First-principles data

## wurtzite ZnO (P63mc), Sn on Zn's site next to a vacancy of Zn, charge +1, spin 1/2, about C1 symmetry, nucleus: Zn with 4 O at 1.93 to 2.01 Å, 2.01 Å from the atom with the most spin
PBEsol on HSE06 geometries results
remark: the isotropic part lacks core polarization
a_iso(⁶⁷Zn): -12.9 MHz
⁶⁷Zn anisotropic hyperfine constant b (A∥ = a + 2b): 2.55 MHz

## InGaZnO4 (P2/m), Os on Ga's site, Ga and Zn ordered in rows, charge +3, spin 1, about Cs symmetry, nucleus: Zn with 4 O at 1.91 to 2.10 Å, 3.32 Å from the atom with the most spin, mean of 2 alike
r²SCAN on HSE06 geometries results
remark: the isotropic part lacks core polarization
a_iso(⁶⁷Zn): 3.43 MHz
⁶⁷Zn anisotropic hyperfine constant b (A∥ = a + 2b): 0.32 MHz